Computed values

InAl$_6$P$_6$Sb in R3m, no. 160
functional: PET-OMAD-S (machine-learned potential)
formation energy: -0.41 eV/atom

TaRh$_5$ in Cmmm, no. 65
functional: HSE06
formation energy: -0.53 eV/atom